Calculated properties

According to ωB97M-V//ωB97X-D3(BJ), the product complex for the gas-phase ligand-exchange reaction PtH₃F₃ + AlH₃ → PtH₄F₂ + AlH₂F (triplet electronic state) (remark: not checked against measurements; a species has a lower, rearranged form; strong spin-orbit coupling is left out) has an enthalpy change from the free reactants at 298 K of -667.4 kJ mol⁻¹. According to PBE0-D3(BJ)//ωB97X-D3(BJ), the pre-reaction complex of the gas-phase ligand exchange TaH₃F₂ + BH₃ → TaH₄F + BH₂F (S = 0) (remark: not checked against measurements) has an enthalpy change from the free reactants at 298 K of -199.5 kJ mol⁻¹. At the PBE0-D3(BJ)//ωB97X-D3(BJ) level, an intermediate of the gas-phase ligand exchange Ru(EtCp)(dmpd) + AlCl3 → Ru(dmpd)Cl + Al(EtCp)Cl2 (singlet, with both the old and the new bonds; dmpd: 2,4-dimethylpentadienyl) (remark: not checked against measurements) shows an enthalpy change from the free reactants at 298 K of -3.2 kJ mol⁻¹. According to r²SCAN-D4//ωB97X-D3(BJ), the pre-reaction complex of the gas-phase ligand exchange WH₂Br₃ + AlH₃ → WH₃Br₂ + AlH₂Br (doublet state) (remark: not checked against measurements; strong spin-orbit coupling is left out) has an enthalpy change from the free reactants at 298 K of -124.9 kJ mol⁻¹. According to ωB97M-V//ωB97X-D3(BJ), the product complex of the gas-phase abstraction Al(N(CH3)2)3 + O → Al(CH3NCH2)(N(CH3)2)2 + OH (triplet electronic state) (remark: not checked against measurements) has an enthalpy change from the free reactants at 298 K of -339.4 kJ mol⁻¹. According to ωB97M-V//ωB97X-D3(BJ), the product complex of the gas-phase protolysis Ta((CH3)3CN)(N(CH3)2)3 + (CH3)2NNH2 → Ta(CH3N(CH3)NH)((CH3)3CN)(N(CH3)2)2 + HN(CH3)2 (S = 0) (remark: not checked against measurements) has an enthalpy change from the free reactants at 298 K of -73.0 kJ mol⁻¹. According to ωB97M-V//ωB97X-D3(BJ), the reactant complex of the gas-phase ligand exchange Mo((CH3)3CN)2(N(CH3)2)2 + SiH2Cl2 → Mo((CH3)3CN)2(N(CH3)2)Cl + SiH2ClN(CH3)2 (S = 0) (remark: not checked against measurements) has an enthalpy change from the free reactants at 298 K of -36.6 kJ mol⁻¹. According to r²SCAN-D4//ωB97X-D3(BJ), the reactant complex of the gas-phase ligand exchange Ti(N(CH3)2)2Cl2 + Al(CH3)3 → Ti(N(CH3)2)2(CH3)Cl + Al(CH3)2Cl (singlet) (remark: not checked against measurements) has an enthalpy change from the free reactants at 298 K of -70.1 kJ mol⁻¹. At the PW6B95-D3(BJ)//ωB97X-D3(BJ) level, the reactant complex of the gas-phase abstraction Ni(tmeda)Cl2 + F → Ni(CH3N(CH2)CH2CH2N(CH3)CH3)Cl2 + HF (doublet; tmeda: tetramethylethylenediamine) (remark: not checked against measurements; spin-contaminated) shows an enthalpy change from the free reactants at 298 K of -199.1 kJ mol⁻¹. According to r²SCAN-D4//ωB97X-D3(BJ), the reactant complex of the gas-phase abstraction Ir(MeCp)(chd) + F → Ir(cyclo[CH2CHCHCHCHCH])(MeCp) + HF (doublet; chd: 1,3-cyclohexadiene) (remark: not checked against measurements) has an enthalpy change from the free reactants at 298 K of -242.1 kJ mol⁻¹. According to ωB97M-V//ωB97X-D3(BJ), the reactant complex of the gas-phase ligand exchange ZrH2F2 + AlH3 → ZrH3F + AlH2F (singlet) (remark: not checked against measurements) has an enthalpy change from the free reactants at 298 K of -156.3 kJ mol⁻¹. At the PBE0-D3(BJ)//ωB97X-D3(BJ) (ωB97X-V for some structures) level, the reactant-side complex (gas-phase oxidative addition, Ru(CO)₃ + SiHCl₃ → RuH(SiCl₃)(CO)₃) (S = 0) (remark: not checked against measurements) shows an enthalpy change from the free reactants at 298 K of -73.4 kJ mol⁻¹. At the PBE0-D3(BJ)//ωB97X-D3(BJ) level, the MoF₅···H₂O₂ precursor complex on the gas-phase protolysis pathway to Mo(OOH)F₄ + HF (doublet state) (remark: not checked against measurements) shows an enthalpy change from the free reactants at 298 K of -74.0 kJ mol⁻¹. At the r²SCAN-D4//ωB97X-D3(BJ) level, the product complex for the gas-phase ligand-exchange reaction HfH₃F + SiH₄ → HfH₄ + SiH₃F (S = 0) (remark: not checked against measurements) shows an enthalpy change from the free reactants at 298 K of 69.0 kJ mol⁻¹. According to r²SCAN-D4//ωB97X-D3(BJ), the reactant complex of the gas-phase protolysis Al(CH3)3 + CH3C(O)OH → Al(CH3C(O)O)(CH3)2 + CH4 (singlet) (remark: not checked against measurements) has an enthalpy change from the free reactants at 298 K of -97.3 kJ mol⁻¹. According to PBE0-D3(BJ)//ωB97X-D3(BJ), an intermediate of the gas-phase ligand exchange W(CH3)3F3 + Al(CH3)3 → W(CH3)4F2 + Al(CH3)2F (singlet, with both the old and the new bonds) (remark: not checked against measurements) has an enthalpy change from the free reactants at 298 K of -75.8 kJ mol⁻¹.